First-principles data

DFT-LDA gives rhombohedral Hf₄K₃CsTe₈ in R3m, #160 (remark: doubtful: it includes the strain energy of another functional's geometry) an energy of mixing from KHfTe2 and CsHfTe2 in the R3m structure of 9.154 meV/atom.